Computed values

rubidium strontium cadmium antimonide (Rb$_{2}$SrCdSb$_{2}$) in P$\bar{4}$m2, No. 115
functional: r2SCAN+D4+SOC
E$_{f}$: -0.73 eV atom⁻¹

Cu$_{3}$AsS$_{4}$ in Pm, No. 6
functional: DFT-r2SCAN
E$_{f}$: -0.21 eV atom⁻¹
experiment: Cu3AsS4 (enargite, Pmn21): formation enthalpy = -179 kJ/mol (298.15 K)

Fe-Pt compound Fe$_{7}$Pt in I4/mmm, No. 139
functional: N12
E$_{f}$: -0.02 eV atom⁻¹

Li-Au compound Li$_{7}$Au$_{2}$ in P$\bar{3}$1m, No. 162
functional: DFT-HSE06
E$_{f}$: -0.25 eV atom⁻¹

Hf$_{3}$Ni$_{2}$Si$_{3}$Ge in Cm, No. 8
functional: DFT (LDA)
remark: doubtful: it includes the strain energy of another functional's geometry
E$_{f}$: -0.80 eV atom⁻¹

manganese gallium boride (MnGaB) in Cmmm, No. 65
functional: DFT-r2SCAN
E$_{f}$: -0.20 eV atom⁻¹

PbSiO3 in P2/c
functional: DFT-r2SCAN
E$_{f}$: -2.37 eV atom⁻¹
experiment: formation enthalpy = -273.83 kcal/mol, or -2.3749 eV/atom (alamosite)

Sn4Si3 in R3m
functional: vdW-DF2
remark: doubtful: it includes the strain energy of another functional's geometry
E$_{f}$: 0.25 eV atom⁻¹